1. trigonal TiP₂O₆F₂ (P-3, trigonal): rev-vdW-DF2 E_form -2.7 eV atom⁻¹
2. orthorhombic TaMoCo₃Ni₃ (Amm2, orthorhombic): PET-OMat-S (machine-learned potential) E_form -0.2 eV atom⁻¹
3. Ca2YSe3 (P-3m1): HISS V/N 25 A^3/atom
4. tetragonal Rb₂I₃BrF₂ (I4mm, tetragonal): HISS calculated minimum direct energy gap 2.882 eV, m_h* (harmonic average over directions) 1.174 m_0
5. monoclinic La₃YSc₂O₆ (C2/m, monoclinic), uniaxial strain ε = +0.5% along [001]: r2SCAN meta-GGA maximum distance from Y to its first-shell neighbors 2.145 Å, average transverse strain -0.181 %
6. orthorhombic KNbO₃ (Amm2, orthorhombic): HSE06+BSE E_B of the lowest-lying direct exciton 0.472 eV, energy of the lowest optically active exciton 4.040 eV, n(589 nm) with excitonic effects 2.309 [observed: refractive index 2.2 (single crystal, at 633 nm)]
7. monoclinic Fe₂Pt₃Co₂ (C2/m, monoclinic): r2SCAN meta-GGA net magnetization 1.6 μ_B/atom
8. hexagonal Y₂TeS (P6₃/mmc, hexagonal): DFT (PBEsol) E_form -1.8 eV atom⁻¹
9. tetragonal Si (I4/mmm, tetragonal): rVV10 (remark: doubtful) Fermi-surface average of v_F 17.16 10⁵ m/s
10. tetragonal KLiCrO₄ (I-4, tetragonal), (001) biaxial strain, ε_∥ = +2%, ε_⊥ = 0: vdW-DF-C09 calculated E_g 3.3 eV
11. tetragonal Zn₂TiSe₄ (I-42m, tetragonal): HSE06 hybrid DFT calculated minimum direct energy gap 2.425 eV
12. tetragonal Zn₂GeSnAs₄ (I-42m, tetragonal): MACE-MPA-0 (machine-learned potential) c44 32.84 GPa, ν (Hill average) 0.316, longitudinal sound speed in the polycrystalline material 4.246 km/s, polycrystalline shear wave velocity 2.201 km/s, θ_D^el 251.4 K
13. trigonal Hf₄ZrS₅Se₅ (P3m1, trigonal): rVV10 (remark: doubtful: the gap is so narrow that the bands may be inverted) m_h* (harmonic average over directions) 0.268 m_0
14. rhombohedral TaSe₂ (R-3m, rhombohedral), uniaxial strain ε = +1.6% along [1-100]: rev-vdW-DF2 average DOS within approximately ±0.2 eV of the Fermi level 0.563 states/eV per atom, Fermi-surface average of v_F 4.834 10⁵ m/s, strain energy 2.051 meV/atom, uniaxial stress (tension positive) 1.844 GPa
15. Nb3Co2Mo2 (R-3m): PET-OMat-S (machine-learned potential) arithmetic mean of the Voigt and Reuss shear moduli 56.89 GPa, Hill-averaged Young's modulus 153.9 GPa, c11 243.1 GPa, c12 128.4 GPa, c13 134.4 GPa, c33 290.1 GPa
16. Ga4S4SeTe (C2/m): DFT (PBEsol) minimum first-shell coordination distance d_min of Se 2.766 Å, maximum distance from Se to its first-shell neighbors 3.024 Å
17. tetragonal V₄Mo₃Ru (P4/mmm, tetragonal): WC average DOS within approximately ±0.2 eV of the Fermi level 0.625 states/eV per atom
18. monoclinic Ca₅B₃O₉F (Cm, monoclinic), under +2.25% shear between [100] and [010]: DFT (PBEsol) m_e* 0.57 m_0
19. C14H4Br6N4 (P-1): HSE06+D3(BJ) (remark: without LO-TO splitting) maximum zone-center phonon frequency (no LO-TO splitting) 3220 cm-1
20. monoclinic MgGaAlS₃Se (Cm, monoclinic): r2SCAN meta-GGA ΔE relative to the P1 configuration 17.05 meV/atom
21. rhombohedral graphite (C) (R-3m), +1% uniaxial strain along [11-20]: r2SCAN+rVV10 strain energy 2.778 meV/atom, uniaxial stress (tension positive) 10.41 GPa
22. Pt2Al (Pmma), -3% biaxial strain in the (100) plane, other dimensions held: rMS-RPBEl average DOS within approximately ±0.4 eV of the Fermi level 0.220 states/eV per atom
23. CaZrN2 (I41/amd): DFT (PBEsol) E_form -1.6 eV atom⁻¹
24. Au2Ga2S3Se (R3m): rev-vdW-DF2 average DOS within approximately ±0.2 eV of the Fermi level 0.329 states/eV per atom